Calculated properties

compound; system; functional; kinetic energy of the O along the normal (at 4.58 fs) [eV]; kinetic energy of the O along the normal (at 9.69 fs) [eV]; kinetic energy of the O along the normal (at 15.37 fs) [eV]; kinetic energy of the O along the normal (at 23.47 fs) [eV]; kinetic energy of the O along the normal (at 34 fs) [eV]; kinetic energy of the O along the normal (at 47.88 fs) [eV]
rearranged form of fluorinated β-Ga2O3(010), with terminal F and bridging F; recoil ejection of O from the surface, kick along the outward normal to the O atom, which has 4 O-Ga bonds to the surface and lies 3.01 Å below the highest atom, 1.37 nm² cell at 0 K, one trajectory after a recoil of 11.9 eV; r2SCAN molecular dynamics; 10.41; 6.99; 4.44; 2.39; 1.45; 1.16